Task: estimate the ωB97M-V without VV10//ωB97X-D3(BJ) result for gaseous AsCl2(hmds) (name: (bis(trimethylsilyl)amino)dichloroarsine).
Answer: μ 3.34 D

Q: What does rev-vdW-DF2 give for gaseous Hf(C12H28N2Si2)2 (C12H28N2Si2 has SMILES C[Si](C)(C)[N-]C1CCCCC1[N-][Si](C)(C)C) (from the crystal with space group P31, 3 formula units per primitive cell, hypothetical packing copied from the Zr analogue)?
A: The dipole moment μ is 0.00 D and the Hf-N bond length (avg.) is 2.048 Å.

Task: estimate the rev-vdW-DF2 result for gaseous C7H20BNSi (SMILES [BH3-][N+]1([Si](C)(C)C)CCCC1) (from the crystal with space group P21/c, 4 formula units per primitive cell).
Answer: dipole moment μ 4.54 D, minimum harmonic wave number 64 cm^-1, B-N bond length (avg.) 1.648 Å, Si-C bond length (avg.) 1.873 Å and Si-N bond length (avg.) 1.840 Å